Computed values

When TaTiInO$_{6}$ (P$\bar{3}$1c) is calculated with r²SCAN + spin-orbit coupling, the valence spin splitting is 0.00 meV, the valence spin splitting coefficient α is 0.00 eV Å, the conduction spin splitting is 0.00 meV and the conduction spin splitting coefficient α is 0.00 eV Å.